Simulation summary

With hybrid DFT (HSE06), we obtain for cobalt at an interstitial site in monoclinic HfO₂ (P2₁/c, #14) (charge +3, spin 1, about Ci symmetry, nucleus: Hf with 7 O at 2.03 to 2.24 Å, 3.0 Å from the atom with the most spin, mean of 2 alike) (remark: hardly checked against measurements for such a metal; the isotropic part lacks core polarization) a ¹⁷⁷Hf A-tensor eigenvalue of smallest magnitude of 6.15 MHz, a ¹⁷⁷Hf A-tensor eigenvalue of intermediate magnitude of 6.59 MHz and a ¹⁷⁷Hf A-tensor eigenvalue of largest magnitude of 8.10 MHz.